InGa2P3 (Imm2, No. 44)
functional: r2SCAN
electronic permittivity by r2SCAN: 9.48